Calculated properties

Task: estimate the vdW-DF-cx result for hexagonal hafnium diboride (remark: doubtful: it includes the strain energy of another functional's geometry).
Answer: enthalpy of formation -1.09 eV/atom
Measurements on it find a formation enthalpy of -328.9 kJ/mol (hexagonal, 298 K).

Task: estimate the DFT (r2SCAN) result for Zr4WZn3 [P4/mmm, tetragonal].
Answer: enthalpy of formation -0.21 eV/atom

Q: What does PET-OMAD-S+D3(BJ) (machine-learned potential) give for Mg4Hg6Te5S3Se2 [C2]?
A: The volume per atom is 28.4 Å^3/atom.

Q: What does DFT (LDA) give for the (100) facet of calcium metaplumbate (CaPbO3) [Pnma, orthorhombic] (film 8.9 angstroms in thickness)?
A: The computed minimum vertical band gap is 0.687 eV.